DFT (r2SCAN) predicts that K$_{16}$Na$_{16}$HfO$_{3}$(TeO$_{3}$)$_{15}$ [No. 143] has a formation energy of -1.65 eV/atom. DFT-PBEsol predicts that SrIn$_{2}$Bi$_{2}$ [No. 194] has a formation energy of -0.35 eV/atom. DFT (r2SCAN) gives CrMnB$_{3}$ [No. 63] a formation energy of -0.40 eV/atom. r²SCAN+rVV10 gives Al2CS [I-42d] a formation energy of -0.73 eV/atom. DFT (r2SCAN) gives Cu$_{16}$Zn$_{7}$CoSn$_{8}$S$_{32}$ [No. 82] a formation energy of -0.56 eV/atom. r²SCAN+rVV10 gives KMgSb [No. 129] a formation energy of -0.74 eV/atom. DFT (r2SCAN) gives Hf3C2 [Fddd] a formation energy of -0.94 eV/atom. DFT (r2SCAN) gives TlPaO$_{3}$ [No. 221] a formation energy of -2.95 eV/atom.